Q: What does PBEsol give for MoAs in Cmcm, orthorhombic?
A: The density of states within about 0.2 eV of the Fermi level is 0.887 states/eV per atom, the mean Fermi velocity is 4.139 10⁵ m/s, the Drude plasma energy (mean over directions) is 5.733 eV and the resistivity times mean free path, ρλ (mean over directions) is 7.456 10⁻¹⁶ Ω m².

Q: What does HSEsol give for NbCo3Al2 in P4/mmm (at 10 GPa)?
A: The density of states within about 0.2 eV of the Fermi level is 0.294 states/eV per atom.

Task: estimate the LDA result for TaRuCoAl in P4mm, tetragonal.
Answer: density of states within about 0.2 eV of the Fermi level 0.584 states/eV per atom and mean Fermi velocity 3.004 10⁵ m/s

Q: What does r2SCAN give for LaNi2Ga in P63/mmc, hexagonal?
A: The density of states within about 0.2 eV of the Fermi level is 0.692 states/eV per atom.

Task: estimate the LDA result for Sc6Sn2O in Fm-3m, cubic.
Answer: density of states within about 0.2 eV of the Fermi level 1.195 states/eV per atom

Task: estimate the PBEsol result for Zr4ZnSn in I422, tetragonal.
Answer: density of states within about 0.2 eV of the Fermi level 1.059 states/eV per atom, shear modulus (Hill average) 50.33 GPa, Young's modulus (Hill average) 131.1 GPa, elastic constant C11 151.8 GPa, elastic constant C12 87.22 GPa and elastic constant C13 89.19 GPa

Task: estimate the LAK result for Y3AlN in Pm-3m, cubic.
Answer: density of states within about 0.2 eV of the Fermi level 0.401 states/eV per atom

Task: estimate the PBEsol result for Zr2TiAu in P4/mmm, tetragonal (at the lattice parameters of Zr2TiCu).
Answer: density of states within about 0.2 eV of the Fermi level 0.771 states/eV per atom, Drude plasma energy (mean over directions) 3.796 eV, Drude plasma energy (in the basal plane) 4.222 eV, Drude plasma energy (along c) 2.755 eV, resistivity times mean free path, ρλ (mean over directions) 12.74 10⁻¹⁶ Ω m² and resistivity times mean free path, ρλ (in the basal plane) 9.974 10⁻¹⁶ Ω m²

Task: estimate the WC result for NbNiGe in P63mc.
Answer: density of states within about 0.2 eV of the Fermi level 0.613 states/eV per atom

Task: estimate the WC result for ZrAu2Ga in Fm-3m, cubic.
Answer: density of states within about 0.2 eV of the Fermi level 0.377 states/eV per atom

Q: What does SOGGA give for SnGe4C in I-4m2, tetragonal (2 GPa)?
A: The density of states within about 0.2 eV of the Fermi level is 0.252 states/eV per atom.

Q: What does PBEsol give for LaAgN in P4/nmm, tetragonal?
A: The density of states within about 0.2 eV of the Fermi level is 0.222 states/eV per atom, the shear modulus (Hill average) is 53.18 GPa, the Young's modulus (Hill average) is 135.9 GPa, the elastic constant C11 is 175.2 GPa, the elastic constant C12 is 87.35 GPa and the elastic constant C13 is 57.65 GPa.

Q: What does HSE06 give for CrB-type VB in Cmcm?
A: The density of states within about 0.2 eV of the Fermi level is 0.213 states/eV per atom and the mean Fermi velocity is 4.827 10⁵ m/s.

Task: estimate the PBEsol+SOC result for KRuO3 in P21/m, monoclinic.
Answer: density of states within about 0.2 eV of the Fermi level 0.584 states/eV per atom, largest spin moment on one atom 0.557 μB and largest orbital moment on one atom, in size 0.020 μB

Task: estimate the r2SCAN result for TiMo2CN2 in Cm, monoclinic.
Answer: density of states within about 0.2 eV of the Fermi level 0.159 states/eV per atom

Task: estimate the PBEsol result for MnP-type PtGe in Pnma, orthorhombic ((100) in-plane biaxial strain of +1.5%, no out-of-plane cell relaxation).
Answer: density of states within about 0.2 eV of the Fermi level 0.271 states/eV per atom, energy relative to the unstrained cell 7.794 meV/atom and mean in-plane stress, positive in tension 4.897 GPa

Task: estimate the r2SCAN+rVV10 result for Ti2Co2Cu in Immm, orthorhombic.
Answer: density of states within about 0.2 eV of the Fermi level 0.967 states/eV per atom

Task: estimate the PBEsol result for MoIr4Al3 in P4/mmm.
Answer: density of states within about 0.2 eV of the Fermi level 0.692 states/eV per atom, shear modulus (Hill average) 110.0 GPa, Young's modulus (Hill average) 289.0 GPa, elastic constant C11 385.9 GPa, elastic constant C12 211.5 GPa and elastic constant C13 194.6 GPa

Q: What does r2SCAN give for Li2PdGa in F-43m?
A: The density of states within about 0.2 eV of the Fermi level is 0.343 states/eV per atom, the mean Fermi velocity is 9.079 10⁵ m/s, the Drude plasma energy (mean over directions) is 7.587 eV and the resistivity times mean free path, ρλ (mean over directions) is 8.296 10⁻¹⁶ Ω m².

Q: What does PBEsol give for FeCo2Sb in I4/mmm (-0.5% biaxial strain in the (001) plane)?
A: The density of states within about 0.2 eV of the Fermi level is 1.045 states/eV per atom, the mean Fermi velocity is 2.541 10⁵ m/s, the spin polarisation near the Fermi level is -47.26 %, the largest spin moment on one atom is 2.690 μB, the energy relative to the unstrained cell is 0.458 meV/atom and the mean in-plane stress, positive in tension is -0.689 GPa.

Q: What does HISS+SOC give for ZrNiGe in P-62m?
A: The density of states within about 0.2 eV of the Fermi level is 0.249 states/eV per atom.

Task: estimate the r2SCAN+rVV10 result for MgHg3RhNi in C2/m, monoclinic (4 GPa).
Answer: density of states within about 0.2 eV of the Fermi level 0.405 states/eV per atom

Q: What does PBEsol give for B19 MoIr in Pmma, orthorhombic ((001)-plane biaxial strain: +1%)?
A: The density of states within about 0.2 eV of the Fermi level is 0.673 states/eV per atom, the mean Fermi velocity is 5.727 10⁵ m/s, the energy relative to the unstrained cell is 6.462 meV/atom and the mean in-plane stress, positive in tension is 6.823 GPa.

Q: What does r2SCAN give for BaGd2O3 in P-3m1, trigonal (remark: not the ground state)?
A: The density of states within about 0.2 eV of the Fermi level is 0.421 states/eV per atom, the spin polarisation near the Fermi level is -21.89 %, the shear modulus (Hill average) is 65.20 GPa, the Young's modulus (Hill average) is 160.0 GPa, the elastic constant C11 is 178.9 GPa and the elastic constant C12 is 40.06 GPa.